First-principles data

When a Bi(Se) center (site 6 of 7) in ordered Sn0.75Ge0.25S0.25Se1.75 in P3m1 (1 of 21 replaced) is calculated with PBEsol+D3(BJ), the calculated highest occupied to lowest unoccupied eigenvalue gap is 0.000 eV.

We ran DFT-PBEsol on a substitutional vanadium impurity at the gallium site in rock-salt gallium nitride in Fm-3m (1 of 16 replaced) and found that its ΔE_sub is -0.82 eV.

We ran DFT-PBEsol on a Ge(Si) center in Fe2UCSi in Cmcm (x_Ge = 16.7%) and found that its lattice constant a is 3.675 Å, its b is 10.61 Å, its c lattice constant is 6.452 Å, its avg. dopant–NN distance (6 neighbors) is 2.351 Å and its volume change per atom is 0.702 %.

We ran DFT-PBEsol on the (11-20) surface of AgNa4Cl5 in R-3m (5.9 Å thick film) and found that its average nearest-neighbor distance is 2.657 Å, its distance between the top and bottom atomic planes of the slab is 3.983 Å and its minimum distance between any two atoms is 2.447 Å.